| Formula | System | Functional | Remark | ⟨τ_ph-def⁻¹⟩ at 0.5 THz (mass difference only) [ns⁻¹] | ⟨τ_ph-def⁻¹⟩ at 1 THz (mass difference only) [ns⁻¹] | ⟨τ_ph-def⁻¹⟩ at 1.5 THz (mass difference only) [ns⁻¹] | ⟨τ_ph-def⁻¹⟩ at 2 THz (mass difference only) [ns⁻¹] | ⟨τ_ph-def⁻¹⟩ at 3 THz (mass difference only) [ns⁻¹] | ⟨τ_ph-def⁻¹⟩ at 4 THz (mass difference only) [ns⁻¹] |
|---|---|---|---|---|---|---|---|---|---|
| In1 N1 | Hf_In defect, charge state +1, free-carrier scattering neglected, defect concentration 1 × 10²⁰ cm⁻³ | HSE06 (partly with r2SCAN force constants) + T-matrix and Boltzmann transport | the same calculation in r2SCAN missed its lab check on dopants that give free carriers | 0.0057 | 0.10 | 0.68 | 3.5 | 20 | 14 |